r2SCAN+rVV10 run on C2/m In2Ge2O7(010) on R-3 ZnTiO3(0001) finished: W_sep = 1.54 J m⁻², smallest cross-interface atomic separation = 1.90 Å, interfacial dipole shift = 0.741 eV
r2SCAN+rVV10 run on Fm-3m PbTe(100) on Fm-3m BaS(100) finished: W_sep = 0.704 J m⁻², smallest cross-interface atomic separation = 3.15 Å, interfacial dipole shift = 1.58 eV
r2SCAN+rVV10 run on Pmn21 Cu2MgSiS4(010) on F-43m BeSe(111)A finished: W_sep = 0.604 J m⁻², smallest cross-interface atomic separation = 2.18 Å, interfacial dipole shift = -0.134 eV
r2SCAN+rVV10 run on TiO2 (112) [I41/amd] with a tetragonal ZnSnP2 (100) overlayer finished: W_sep = 0.672 J m⁻², smallest cross-interface atomic separation = 2.02 Å, interfacial dipole shift = -0.399 eV
r2SCAN+rVV10 run on brownmillerite Ba2In2O5 (100) with a tetragonal AgAlS2 (101) overlayer finished: W_sep = 2.22 J m⁻², smallest cross-interface atomic separation = 1.71 Å, interfacial dipole shift = 0.989 eV
r2SCAN+rVV10 run on orthorhombic Y3GaO6 (110) with a hexagonal NiSb (0001) overlayer (remark: this method failed a lab check: work of separation) finished: W_sep = 1.34 J m⁻²
r2SCAN+rVV10 run on cubic Yb (111) with a fcc Pd (100) overlayer, coincidence cell 3 finished: W_sep = 3.92 J m⁻², smallest cross-interface atomic separation = 2.66 Å
r2SCAN+rVV10 run on R-3m HgIn(01-12) on P4/mbm Nb3Si2(100), fit 3 finished: W_sep = 2.43 J m⁻², smallest cross-interface atomic separation = 2.70 Å, work function of HgIn minus that of Nb3Si2 = 0.608 eV
r2SCAN+rVV10 run on cubic Rb2Se (111) with a L10 MnPt (001) overlayer (remark: this method failed a lab check: work of separation) finished: W_sep = 0.767 J m⁻²
r2SCAN+rVV10 run on rhombohedral AlF3 (01-12) with a CsCl-type HoHg (110) overlayer (remark: this method failed a lab check: work of separation) finished: W_sep = 1.03 J m⁻²
r2SCAN+rVV10 run on C2/m AlNbO4(20-1) on P42/mnm TiO2(100) finished: W_sep = 0.658 J m⁻², smallest cross-interface atomic separation = 1.84 Å, interfacial dipole shift = -0.409 eV
r2SCAN+rVV10 run on cubic HfN (100) with a cubic ZrC (100) overlayer finished: W_sep = 4.39 J m⁻², smallest cross-interface atomic separation = 2.22 Å, work function of ZrC minus that of HfN = 1.65 eV
r2SCAN+rVV10 run on kagome CoSn (0001) with a body-centered tetragonal In (101) overlayer finished: W_sep = 2.58 J m⁻², smallest cross-interface atomic separation = 2.58 Å, work function of In minus that of CoSn = -0.806 eV
r2SCAN+rVV10 run on tetragonal Ca4As2O (001) with a fcc Pt (100) overlayer (remark: this method failed a lab check: work of separation) finished: W_sep = 2.34 J m⁻²
r2SCAN+rVV10 run on tetragonal SrHBr (001) with a tetragonal CdZnTe2 (100) [zincblende (110)] overlayer finished: W_sep = 0.256 J m⁻², smallest cross-interface atomic separation = 3.05 Å, interfacial dipole shift = 0.000451 eV
r2SCAN+rVV10 run on TiO2 (110) [P42/mnm] with a cubic CdTe (110) overlayer finished: W_sep = 0.591 J m⁻², smallest cross-interface atomic separation = 2.35 Å, interfacial dipole shift = -0.185 eV
r2SCAN+rVV10 run on I4/mcm Fe2B(001) on I41/a ZrGeO4(001) (remark: this method failed a lab check: work of separation) finished: W_sep = 2.03 J m⁻²
r2SCAN+rVV10 run on hexagonal WSe2 (0001) with a hexagonal WS2 (0001) overlayer, coincidence cell 2 finished: W_sep = 0.309 J m⁻², smallest cross-interface atomic separation = 3.43 Å, interfacial dipole shift = 0.0471 eV
r2SCAN+rVV10 run on hexagonal MnAs (10-10) with a fcc Au (111) overlayer finished: W_sep = 1.51 J m⁻², smallest cross-interface atomic separation = 2.49 Å, work function of Au minus that of MnAs = 0.393 eV
r2SCAN+rVV10 run on rutile CoF2 (100) with a trigonal ZrSe2 (0001) overlayer finished: W_sep = 0.256 J m⁻², smallest cross-interface atomic separation = 3.07 Å, interfacial dipole shift = -0.235 eV
r2SCAN+rVV10 run on hexagonal MoTe2 (0001) with a hexagonal GaS (0001) overlayer finished: W_sep = 0.293 J m⁻², smallest cross-interface atomic separation = 3.92 Å, interfacial dipole shift = -0.0713 eV
r2SCAN+rVV10 run on hexagonal WSe2 (0001) with a monoclinic Ta2O5 (100) overlayer finished: W_sep = 0.425 J m⁻², smallest cross-interface atomic separation = 3.08 Å, interfacial dipole shift = 0.272 eV
r2SCAN+rVV10 run on tetragonal TeO2 (101) with a trigonal Sb2Te (0001) overlayer (remark: this method failed a lab check: work of separation) finished: W_sep = 0.239 J m⁻²
r2SCAN+rVV10 run on Fm-3m NiSi2(111) on I4/mmm HfH2(101) finished: W_sep = 2.10 J m⁻², smallest cross-interface atomic separation = 2.55 Å, work function of NiSi2 minus that of HfH2 = 0.941 eV